* bare (110) face of RuAl, surface Al atom (bonded to 6 Ru and 3 Al, and to Cl of the adsorbate; level with the adsorbate-free surface's top heavy atom) beside reacted WOCl4 (split into Cl3OW (on Al and Ru) and Cl (on Al and Ru)), at a coverage of 1.00/nm²: r2SCAN ΔSCF on r2SCAN+rVV10 geometries (remark: its lab check passed, but had no case like this; other products may be lower) aluminum 2p3/2 core-electron binding energy shift (ΔCEBE) from the same level in the substrate 0.58 eV, Al 2p3/2 BE shift from the substrate line (initial-state part only) 0.74 eV, core-hole screening contribution to the Al 2p3/2 BE shift relative to the substrate signal -0.16 eV
* adsorbed COF2 on bare Cu(111), non-dissociative adsorption, θ = 1.14 nm⁻²: r2SCAN+rVV10 total Bader charge summed over the adsorbate atoms, net of nuclear charge -0.06 e, adsorption-induced work function change -0.27 eV
* tetragonal HfO2:Ti (P42/nmc, Ti at 6.25% of cations), coherent with the (001) plane of the polar phase at 0% biaxial strain, in its own most stable orientation, one SQS supercell (Hf30Ti2O64): GGA-PBEsol (remark: the same calculation in r2SCAN+rVV10 missed its lab check; the tetragonal cell is distorted, and is tetragonal only on average) ε_r^S (static, mean) 33.0, static κ normal to the film at fixed strain, in-plane fourfold axis 39.4, lowest principal static dielectric constant at constant strain 20.0, middle eigenvalue of the static dielectric tensor at fixed strain 37.9, largest eigenvalue of the static dielectric tensor at fixed strain 41.3
* Al-Nb co-doped m-Hf0.5Zr0.5O2 (P21/c), 12.5 cat% Al and 12.5 cat% Nb, no applied stress, one SQS realization with cell contents Hf12Zr12Al4Nb4O64: GGA-PBEsol (remark: not checked against measurements) energy above the polar orthorhombic phase (Pca2_1) -60.3 meV per formula unit
* gas-phase dissociation BCl2(Me-amd) → BCl2 + Me-amd, Me-amd: N,N'-dimethylacetamidinato: PBE0-D3(BJ)//ωB97X-D3(BJ) (remark: not checked against measurements) 0 K bond dissociation energy 5.25 eV
* gas-phase reaction SiClI3 → SiClI + I2: PBE0-D3(BJ)//ωB97M-V (remark: the same calculation in ωB97M-V missed its lab check on main-group barriers; the saddle lies below the separated products) activation enthalpy ΔH‡ at 298 K, one step 285.0 kJ mol⁻¹
* the gas-phase dissociative ionization e⁻ + Hmmp → CH3OCH2C(CH3)OH + CH3⁺ + 2 e⁻, parent molecule: 1-methoxy-2-methyl-2-propanol: r2SCAN-D4//ωB97X-D3(BJ) thermodynamic threshold (T = 0 K) 13.35 eV
* TiCu3 [Pmmn], r2SCAN structure, axes a < c < b: r2SCAN + Boltzmann transport with a constant relaxation time (remark: this method missed its lab check on Hall coefficients for a constant mean free path; the mean Hall coefficient's sign depends on the scattering that is assumed; so anisotropic that a polycrystal's value can lie far from the mean) low-field ordinary Hall constant at 295 K for a field applied along the a direction (positive if hole-like) -1.42 ×10⁻¹⁰ m³/C, ordinary Hall coefficient R_0 at 295 K in a weak field parallel to b (negative for electron-like carriers) -0.367 ×10⁻¹⁰ m³/C, normal Hall coefficient at 295 K in a weak magnetic field parallel to c (negative for n-type conduction) -0.378 ×10⁻¹⁰ m³/C, ordinary Hall coefficient R_0 in the weak-field limit at 295 K, averaged over directions (negative for electron-like carriers) -0.722 ×10⁻¹⁰ m³/C
* CO2/β-Si3N4(0001) with 6.0 NH2 and 6.0 NH per nm², non-dissociative adsorption, θ = 0.67 nm⁻²: ωB97M-V//r2SCAN+rVV10 (remark: not checked against measurements) binding energy to the surface (negative if bound) -0.28 eV
* gas-phase dissociation GaH(OEt) → Ga(OEt) + H: PBE0-D3(BJ)//ωB97X-D3(BJ) (remark: not checked against measurements) 0 K bond dissociation energy 1.05 eV
* Si0.5Ge0.5(100) (2×1) reconstruction with one H on each atom of the dimers, etch step (*Ge)(*Si)SiF2 + HF(g) + H2O(g) → (*Si)SiF3 + *GeH + H2O(g) (HF breaking the Si-Ge back bond, with H2O as the proton's relay; once the site has reacted with 1 HF), one Si at the site starts with bonds of 1.60 and 1.60 Å to F, 2.35 Å to another Si and 2.38 Å to Ge, simulation cell of 1.22 nm²: HSE06-D3(BJ)//r2SCAN+rVV10 (remark: not checked against measurements; one random arrangement of the alloy) total binding energy of the two co-adsorbed molecules before reaction (negative if bound) -0.73 eV, reaction energy from the separated reactants to the separated products -0.89 eV, ΔE_rxn (separated reactants → adsorbed products, before desorption) -0.92 eV, E_des(product) 0.03 eV
* gallium mononitride [P6_3mc, no. 186], S on N's site at the threading mixed (a+c) dislocation, b = (1/3)⟨11-23⟩, u = [0001], gliding on (1-100), lowest-energy core of those found, linear defect density 1/(10.4 Å): HSE06 on r2SCAN geometries (remark: not checked against measurements) equilibrium charge state q at the dislocation core for E_F = E_VBM + E_g/2 1 e, thermodynamically stable defect charge state in bulk, midgap Fermi level 1 e, Fermi level above the bulk VBM at which the defect at the core changes between charge states +1 and -1 2.07 eV
* I⁻ production by DEA to gas-phase SiHI2 with SiHI as the neutral fragment: B2GP-PLYP-D3(BJ)//ωB97X-D3(BJ) (remark: not checked against measurements) thermodynamic threshold (T = 0 K) -0.94 eV
* the reaction NH3* + O* → NH2* + OH* on Al/Ni-terminated NiAl(110): harmonic transition-state theory on RPBE//rev-vdW-DF2 lg(k_f/s⁻¹) at 200 °C, site-normalised, unit coverages 3.6, lg(k_f/s⁻¹) at 300 °C, site-normalised, unit coverages 5.0, lg(k_f/s⁻¹) at 400 °C, site-normalised, unit coverages 6.0, 300 °C reverse rate constant per site at unit coverages, log10(k/s⁻¹) 10.3
* hydrogen interstitial close to the amorphous HfO2/amorphous Al2O3 interface, amorphous Al2O3 layer, 1.9 Å away from interface 2, bonded to 1 oxygen when the charge is +1 and to 2 hafnium when it is -1: TASK (remark: one site in one model; shallow levels aren't counted; its depth differs with its charge) stable charge state at the a-HfO2 VBM 1 e, stable defect charge for the Fermi level at the bottom of the conduction band of amorphous HfO2 -1 e
* reaction IrCp(CO)2* + H* → Ir(CO)2* + CpH* on Al/Ir-terminated IrAl(110): rev-vdW-DF2 (remark: this method puts whole depositions too far uphill) ΔE_r (each adsorbed species calculated separately) -0.29 eV